Simulation summary

transition-state theory on rev-vdW-DF2//r²SCAN+rVV10 gives the reaction Ru(EtCp)2 → Ru(EtCp)* + EtCp* (Ru(EtCp)2 = bis(ethylcyclopentadienyl)ruthenium) at a full inhibitor layer of 1,2-ethanedithiol (bound by ethanedithiol → C2H5S2* + ½ H2; 6.1 per nm²), less one molecule per cell, on clean Cu(111) (1.48 nm² supercell, gas pressure 10 Pa) (remark: not checked against measurements; a surface atom is drawn up, over an unknown barrier; from a constrained structure, not a true saddle; the reference layer relaxed to a lower form; with estimated vibrations) a log10 of the first-order rate constant for reaction of the adsorbed species, in s⁻¹, at 250 °C of -19.1.
r²SCAN+rVV10 predicts that the reaction Mo(CO)2(NO)* + H2 → MoH(CO)2(NO)* + H* (with that H on an atom that held the fragment) on Cu2O(100) with 5.6 bridging OH per nm² (a model of copper's native oxide), carrying the product of O-H* + Mo(MeCp)(CO)2(NO) → O-Mo(CO)2(NO)* + MeCpH (A = 1.43 nm² per cell) (remark: not checked against measurements) has a reaction barrier from the adsorbed state of 1.04 eV, a transition-state energy relative to the separated reactants of 0.95 eV and an energy change of reaction from isolated reactants to adsorbed products of -0.39 eV.
transition-state theory on rev-vdW-DF2//r²SCAN+rVV10 predicts that the reaction O-H* + HfCl4 → O-HfCl3* + HCl at a full inhibitor layer of 3-hexyne (bound by hexyne + H* → C6H11*; 3.1 per nm²), less one molecule per cell, on TiN(111), with a full layer of O in the places of the next N, and H on one O in three (1.62 nm² cell, gas at 10 Pa) (remark: not checked against measurements; the top may be a constrained point on the way into the layer; with estimated vibrations) has an Arrhenius activation energy referenced to the adsorbed state at 250 °C of 0.56 eV, a log10 of the first-order rate constant for reaction of the adsorbed species, in s⁻¹, at 250 °C of 5.5, a log10 k$_r$ (reverse reaction, k$_r$ in s⁻¹) at 250 °C of 3.9 and a log10 of the reaction probability per surface collision at 250 °C of -7.7.
transition-state theory on rev-vdW-DF2//r²SCAN+rVV10 predicts that the reaction HfCp(NMe2)3 → C11H22HfN3* + H* (by C-H scission; HfCp(NMe2)3 = (cyclopentadienyl)tris(dimethylamido)hafnium) on bare NiSi(010) slab cut from the Pnma cell with b as its shortest edge (1.13 nm² supercell, gas pressure 10 Pa) (remark: this method missed its lab check on sticking probabilities; crowded by its periodic images; the slab has a lower form) has an Arrhenius activation energy referenced to the adsorbed state at 250 °C of 1.12 eV, a log10 of the first-order rate constant for reaction of the adsorbed species, in s⁻¹, at 250 °C of 0.2, a log10 k$_r$ (reverse reaction, k$_r$ in s⁻¹) at 250 °C of 8.8 and a log10 of the reaction probability per surface collision at 250 °C of -5.3.
transition-state theory on r²SCAN+rVV10 predicts that the reaction [C6H5O3P]H* + Ru(EtCp)2 → [C6H5O3P]Ru(EtCp)* + EtCpH (Ru(EtCp)2 = bis(ethylcyclopentadienyl)ruthenium) at a full inhibitor layer of phenylphosphonic acid (bound by PhPO3H2 + OH* → PC6H6O3* + H2O; 3.4 per nm²), less one molecule per cell, on amorphous SiO$_2$ film surface with an areal OH density of 4.1/nm² (1.45 nm² supercell, gas pressure 10 Pa) (remark: not checked against measurements; an unconfirmed saddle; one patch of a glass that a learned potential made; the separated products may be too high; the slab has a lower form; with estimated vibrations) has a log10 of the net rate per site in s⁻¹ at 150 °C, ignoring competing reactions of -25.0, a log10 of the net rate per site in s⁻¹ at 250 °C, ignoring competing reactions of -20.8 and a log10 of the net rate per site in s⁻¹ at 350 °C, ignoring competing reactions of -18.0.
rev-vdW-DF2//r²SCAN+rVV10 gives the reaction MoCl5 → MoCl4* + Cl* at a full inhibitor layer of butanethiol (bound by BuSH → C4H9S* + H*; 3.6 per nm²) on bare Si-Co-Si-terminated CoSi$_2$(111) surface (A = 1.10 nm² per cell) (remark: not checked against measurements; a product has no bond to the surface, and might desorb) an energy change of reaction from isolated reactants to adsorbed products of -1.31 eV.
transition-state theory on r²SCAN+rVV10 gives the reaction O-[C3H9Si]* + Ru(EtCp)2 → O-Ru(EtCp)* + [C3H9Si]EtCp (Ru(EtCp)2 = bis(ethylcyclopentadienyl)ruthenium) at a full inhibitor layer of (dimethylamino)trimethylsilane (bound by SiMe3(NMe2) + H* → SiC3H9* + C2H7N; 2.5 per nm²), less one molecule per cell, on NH$_2$/OH/NH-terminated amorphous Si$_2$N$_2$O (1.7, 3.4 and 3.4 groups/nm², respectively) (1.18 nm² supercell, gas pressure 10 Pa) (remark: not checked against measurements; a higher saddle may lie on the way; from a constrained structure, not a true saddle; its edge-sharing tetrahedra may be unusually reactive; one patch of a glass that a learned potential made; the slab has a lower form; with estimated vibrations) a log10 of the pre-exponential factor for the reaction from the adsorbed state in s⁻¹ at 250 °C of 12.8 and a log10 of the first-order rate constant for reaction of the adsorbed species, in s⁻¹, at 250 °C of -26.4.
transition-state theory on ωB97M-V//r²SCAN+rVV10 predicts that Hf(NO3)4 adsorbed on a full inhibitor layer of acetic acid (bound by AcOH + OH* → C2H3O2* + H2O; 6.7 per nm²), less one molecule per cell, on amorphous HfO$_2$ film surface with an areal OH density of 6.7/nm² (1.19 nm² supercell, gas pressure 10 Pa) (remark: not checked against measurements; one patch of a glass that a learned potential made; with estimated vibrations) has a log10 θ$_{mol}$,eq (fractional, non-reactive) at 250 °C of -1.1.
r²SCAN+rVV10 gives the reaction RuEt(CO)2* + H2 → RuH(CO)2* + C2H6 on hydroxylated monoclinic ZrO2(-111), with 4.5 bridging OH per nm², carrying the product of O-H* + RuCpEt(CO)2 → O-RuEt(CO)2* + CpH (A = 1.33 nm² per cell) (remark: the reference surface relaxed to a lower form) a H–C separation at the saddle point for the bond that forms of 1.73 angstrom, a Ru–H separation at the saddle point for the bond that forms of 1.67 angstrom, a H-H separation in the transition state, bond broken in the reaction of 0.98 angstrom, a d$_{TS}$(Ru–C) of the bond cleaved in the reaction of 2.23 angstrom, a lower bound for the imaginary normal-mode frequency of the first-order saddle point of 590 1/cm and a ZPE(TS) − ZPE(separated reactants) of 0.14 eV.
optB88-vdW//r²SCAN+rVV10 predicts that the reaction O-H* + Ru(EtCp)2 → O-Ru(EtCp)* + EtCpH (Ru(EtCp)2 = bis(ethylcyclopentadienyl)ruthenium) at a full inhibitor layer of bis(dimethylamino)dimethylsilane (bound by SiMe2(NMe2)2 + H* → SiC4H12N* + C2H7N; 2.0 per nm²) on a-MoO$_3$ surface (4.1 OH nm⁻²) representing the native oxide of molybdenum (A = 1.46 nm² per cell) (remark: not checked against measurements; a structure isn't fully relaxed; one patch of a glass that a learned potential made) has an energy of the separated products relative to the separated reactants of 0.66 eV.
rev-vdW-DF2//r²SCAN+rVV10 predicts that the reaction C8H11O2Si* + H2 → C8H12O2Si + H* at a full inhibitor layer of trimethoxy(phenyl)silane (bound by SiPh(OMe)3 + H* → SiC8H11O2* + CH4O; 1.8 per nm²) on amorphous Al$_2$O$_3$ film surface with an areal OH density of 7.2/nm² (A = 1.11 nm² per cell) (remark: r2SCAN+rVV10 missed its lab check on layers' densities and losses; one patch of a glass that a learned potential made; the slab has a lower form) has an energy of the separated products relative to the separated reactants of 2.21 eV.
transition-state theory on r²SCAN+rVV10 gives the reaction [C4H9S]* + ZnEt2 → Et* + [C4H9S]ZnEt (ZnEt2 = diethylzinc) at a full inhibitor layer of butanethiol (bound by BuSH → C4H9S* + ½ H2; 5.9 per nm²) on clean Mo(110) (1.54 nm² supercell, gas pressure 10 Pa) (remark: not checked against measurements; from a constrained structure, not a true saddle; the products lie above the transition state; the top may be a constrained point on the way into the layer; with estimated vibrations) a log10 of the pre-exponential factor for the reaction from the adsorbed state in s⁻¹ at 250 °C of 12.7 and a log10 of the first-order rate constant for reaction of the adsorbed species, in s⁻¹, at 250 °C of -8.8.
transition-state theory on r²SCAN+rVV10 gives RuO4 adsorbed on NH$_2$- and H-passivated Si(100)-(2×1) with one of each on every dimer and the NH$_2$ groups lined up on a single side of the row (1.18 nm² supercell, gas pressure 10 Pa) (remark: not checked against measurements; a lower, reacted state exists; an electron probably moves on adsorption) a log10 θ$_{mol}$,eq (fractional, non-reactive) at 250 °C of -4.6.
transition-state theory on rev-vdW-DF2//r²SCAN+rVV10 (no better than guessing on published processes) gives the initial uptake of MoCl5 with no inhibitor on bare Mo(110) versus hydroxylated wurtzite ZnO(0001), with 5.6 bridging OH per nm² (precursor at 10 Pa) (remark: this method missed its lab check on sticking probabilities; first steps on ideal surfaces, not a film's selectivity; this approach missed its lab check on selectivity; uptake on Mo(110) may be too high; uptake on ZnO may be too high) a log10(R_Mo(110)/R_ZnO) for uptake at 250 °C of 0.0, a log10(R_Mo(110)/R_ZnO) for uptake at 400 °C of 0.0 and a log10(R_Mo(110)/R_ZnO) for uptake at 550 °C of 0.0.
transition-state theory on r²SCAN+rVV10 predicts that the reaction HfCp(OMe)3 → C8H13HfO3* + H* (by C-H scission, on the surface's metal atoms; HfCp(OMe)3 = (cyclopentadienyl)trimethoxohafnium) on clean distorted cubic-phase TaN(100) (1.54 nm² supercell, gas pressure 10 Pa) (remark: this method missed its lab check on sticking probabilities; a structure isn't fully relaxed; assumes that the H is carried off; its electronic state is in doubt; the ideal slab's distortion is peculiar to this cell; with estimated vibrations) has a log10 of the net rate per site in s⁻¹ at 150 °C, ignoring competing reactions of -1.2, a log10 of the net rate per site in s⁻¹ at 250 °C, ignoring competing reactions of 1.5, a log10 of the net rate per site in s⁻¹ at 350 °C, ignoring competing reactions of 3.2 and a log10 of the net rate per site in s⁻¹ at 450 °C, ignoring competing reactions of 3.9.
transition-state theory on r²SCAN+rVV10 gives the reaction C5H14NSi* → CH2* + C4H12NSi* at a full inhibitor layer of (dimethylamino)trimethylsilane (bound by SiMe3(NMe2) → SiC5H14N* + ½ H2; 2.0 per nm²) on bare Rh(111) (0.99 nm² cell) (remark: this method missed its lab check on layers' densities and losses; faster ways of decomposing weren't searched; r2SCAN+rVV10's magnetism here may be an artefact; the product can fall back, so it assumes a further step that takes 1 s; the products may lie far above their lowest places; with estimated vibrations) a log10 of the net rate per site in s⁻¹ at 150 °C, ignoring competing reactions of 5.2, a log10 of the net rate per site in s⁻¹ at 250 °C, ignoring competing reactions of 4.1, a log10 of the net rate per site in s⁻¹ at 350 °C, ignoring competing reactions of 3.4 and a log10 of the net rate per site in s⁻¹ at 450 °C, ignoring competing reactions of 2.8.
rev-vdW-DF2//r²SCAN+rVV10 gives the reaction MoCl5 → MoCl4* + Cl* at a full inhibitor layer of butanethiol (bound by BuSH → C4H9S* + ½ H2; 5.4 per nm²) on clean Pt(111) (A = 1.67 nm² per cell) (remark: not checked against measurements; the inhibitors move aside, over an unknown barrier) an energy change of reaction from isolated reactants to adsorbed products of 1.16 eV.
optB88-vdW//r²SCAN+rVV10 predicts that the reaction O-H* + MoO2Cl2 → O-MoO2Cl* + HCl at a full inhibitor layer of trimethoxy(propyl)silane (bound by Si(nPr)(OMe)3 + H* → SiC5H13O2* + CH4O; 2.0 per nm²), less one molecule per cell, on amorphous WO3 with 4.1 OH per nm² (a model of tungsten's native oxide) (1.46 nm² cell) (remark: not checked against measurements; one patch of a glass that a learned potential made) has an energy change of reaction from isolated reactants to adsorbed products of -0.61 eV.
transition-state theory on optB88-vdW//r²SCAN+rVV10 gives the reaction Hf(NMe2)4 → C8H23HfN4* + H* (by C-H scission; Hf(NMe2)4 = tetrakis(dimethylamido)hafnium) at a full inhibitor layer of octylphosphonic acid (bound by OctPO3H2 → PC8H18O3* + ½ H2; 5.4 per nm²), less one molecule per cell, on clean W(110) (1.48 nm² supercell, gas pressure 10 Pa) (remark: not checked against measurements; from a constrained structure, not a true saddle; the inhibitors move aside, over an unknown barrier; the reference layer relaxed to a lower form; with estimated vibrations) a log10 of the first-order rate constant for reaction of the adsorbed species, in s⁻¹, at 250 °C of -55.2.
optB88-vdW//r²SCAN+rVV10 gives the reaction MoO2Cl2 → MoOCl2(H)* + O* (in which the surface's Si-Ge bond parts, with what it took from the surface in brackets) at a full inhibitor layer of (dimethylamino)trimethylsilane (bound by SiMe3(NMe2) + H* → SiC3H9* + C2H7N; 3.3 per nm²) on Si$_{0.5}$Ge$_{0.5}$(100) with OH on the Si end and H on the Ge end of each dimer, placed on alternate sides of the row (A = 1.22 nm² per cell) (remark: not checked against measurements; one random arrangement of the alloy; other bonds change too) an energy change of reaction from isolated reactants to adsorbed products of 0.29 eV.
r²SCAN+rVV10 predicts that the reaction TiBr4 → TiBr4* (between the inhibitors) at a full inhibitor layer of (dimethylamino)trimethylsilane (bound by SiMe3(NMe2) → SiC5H14N* + ½ H2; 1.9 per nm²) on bare Ru(0001) (1.57 nm² cell) (remark: not checked against measurements; the adsorbed precursor is ionized, so this holds only at about one per cell; the inhibitors move aside, over an unknown barrier; the top may be a constrained point on the way into the layer) has a reaction barrier from the adsorbed state of 0.11 eV.
rev-vdW-DF2//r²SCAN+rVV10 predicts that the reaction C8H18O3P* + H* → C8H18 + HO3P* at a full inhibitor layer of octylphosphonic acid (bound by OctPO3H2 + NH2* → PC8H18O3* + NH3; 4.3 per nm²) on amorphous Si$_3$N$_4$ film surface with NH$_2$ and NH site densities of 4.3 and 4.3 nm⁻², respectively (A = 1.16 nm² per cell) (remark: r2SCAN+rVV10 missed its lab check on layers' densities and losses; its edge-sharing tetrahedra may be unusually reactive; one patch of a glass that a learned potential made; other bonds change too; the slab has a lower form) has a reaction energy excluding product desorption of 2.50 eV, a reaction energy with products at infinite separation of 3.04 eV and an E$_{des}$ of the gaseous product of 0.54 eV.
transition-state theory on optB88-vdW//r²SCAN+rVV10 predicts that MoCl5 adsorbed on a full inhibitor layer of (dimethylamino)trimethylsilane (bound by SiMe3(NMe2) + H* → SiC3H9* + C2H7N; 2.3 per nm²) on rutile SnO$_2$(110) terminated by 4.7 terminal and 4.7 bridging OH groups per nm² (1.29 nm² supercell, gas pressure 10 Pa) (remark: not checked against measurements; sensitive to the slab's thickness; with estimated vibrations) has a log10 θ$_{mol}$,eq (fractional, non-reactive) at 400 °C of -9.8.
HSE06-D3(BJ)//r²SCAN+rVV10 predicts that the reaction Ru(dmpd)* + H2 → RuH(dmpd)* + H* (with that H on an atom that held the fragment) on amorphous Ta$_2$O$_5$ with an OH density of 4.7 nm⁻² and an adsorbed O-Ru(dmpd)* left by O-H* + Ru(dmpd)2 with loss of Hdmpd (A = 1.27 nm² per cell) (remark: not checked against measurements; a lower path may exist; an unconfirmed saddle; one patch of a glass that a learned potential made; the precursor's own reaction is doubtful; the slab has a lower form) has a transition-state energy relative to the separated reactants of 0.62 eV.